## monoclinic lanthanum orthoantimonate (LaSbO4) (space group C2/c), (0 0 1) face, 10.2 Å thick film
r2SCAN+D4 results
ionization potential: 5.84 eV

## SnTeS4 (space group C2/m), sheet, 5 layers
rVV10 results
ionization potential: 6.11 eV

## KTlCl2 (space group Fm-3m), (110) surface, 10.6 Å film
r2SCAN results
ionization potential: 5.94 eV

## monoclinic SrAuSbSe3 (space group P21/m), (0 1 0) face, 6.0 Å thick film
HISS results
ionization potential: 5.40 eV

## monoclinic TiMo2S6 (space group Cm), two-dimensional structure, number of layers: 1
MS-PBEl results
ionization potential: 6.17 eV

## monoclinic Rb2Cu2ZrS4 (space group C2/m), (0 1 0) face, 7.6 Å thick film
HSE06 results
ionization potential: 4.81 eV

## trigonal CdZn3Se3Te (space group P3m1), (11-20) face, 8.2 Å thick film
r2SCAN results
ionization potential: 5.74 eV

## orthorhombic Ca3Cu2O5 (space group Immm), (0 1 0) face, 5.7 Å thick film
optPBE-vdW results
ionization potential: 4.01 eV

## ZrReS4, Bi dopant on a Re site in a sheet, 1 in every 6 substituted
HSE06 results
ionization potential: 6.05 eV

## orthorhombic Li9BiSb2 (space group Immm), (0 0 1) face, 6.9 Å thick film
WC results
ionization potential: 3.89 eV

## wolframite-type gallium niobate, (0 1 0) face, 5.6 Å thick film
HISS+SOC results
remark: doubtful: the cells may differ in a second way, such as a distortion that only some of them made, so their differences needn't come from the stated change
ionization potential: 9.27 eV

## rhombohedral calcium zirconium oxide (CaZrO3) (space group R-3), (0001) face, 10.1 Å thick film
LDA results
ionization potential: 4.30 eV

## hexagonal K3Bi (space group P63/mmc), (0001) surface, 21.7 Å film
HISS+SOC results
ionization potential: 2.27 eV

## cubic LaOH (space group F-43m), (1 1 0) face, 11.9 Å thick film
r2SCAN+rVV10 results
ionization potential: 4.57 eV

## Pb2SnS3, thin (100)-oriented layer, ~8 Å thick ({110} of the parent cubic lattice), outermost Pb replaced by Zn
HSE06 results
ionization potential: 5.29 eV

## tetragonal Mg2CdZnO4 (space group I-42m), (1 0 0) face, 4.7 Å thick film
r2SCAN results
ionization potential: 6.07 eV

## tetragonal zinc dibromide (ZnBr2) (space group I-42d), (1 1 0) face, 10.2 Å thick film
r2SCAN results
ionization potential: 7.38 eV

## monoclinic OsBiSe (space group P21/c), (0 1 0) face, 12.8 Å thick film
HSE06 results
ionization potential: 4.74 eV

## calcium tin oxide (CaSnO3), thin (110)-oriented layer, ca. 12 Å thick, in the ordered crystal's own setting, outermost Ca sites occupied by Pb
HISS results
ionization potential: 7.11 eV

## monoclinic K2HgCl4 (space group C2/m), (0 0 1) face, 20.6 Å thick film
LDA results
ionization potential: 5.87 eV

## VSe2 (space group P-6m2), sheet, 3 layers
r2SCAN+D3(BJ) results
remark: doubtful
ionization potential: 5.60 eV

## InBNP (space group Cm), (010) surface, 4.5 Å film
HSE06 results
ionization potential: 5.17 eV

## rhombohedral Cd4SnS4Se (space group R3m), (11-20) face, 5.8 Å thick film
HSE06 results
remark: doubtful: the cell's symmetry or starting geometry may have kept it from a lower structure
ionization potential: 4.73 eV

## monoclinic Sc2Zr2O7 (space group C2/m), (0 1 0) face, 4.4 Å thick film
PBEsol results
ionization potential: 6.05 eV